{"formula": "C", "sg": "Fd-3m, cubic", "case": "Ge_C-Be_C, charge 0, atom: Be with 6 C at 1.62 to 1.97 Å and 1 Ge at 1.98 Å, part of the defect", "xc": "r2SCAN ΔSCF", "remark": "such values missed their lab check, which had only other elements; one k-point can split like atoms by about 0.3 eV", "Be 1s binding energy minus that of beryllium substituting for carbon in charge state -2 [eV]": 6.33}
{"formula": "cubic GaAs", "case": "V_As-Be_Ga, charge +2, atom: Be with 3 As at 2.21 Å, part of the defect", "xc": "r2SCAN ΔSCF", "remark": "such values missed their lab check, which had only other elements; one k-point can split like atoms by about 0.3 eV", "Be 1s binding energy minus that of beryllium substituting for gallium in charge state -1 [eV]": 1.13}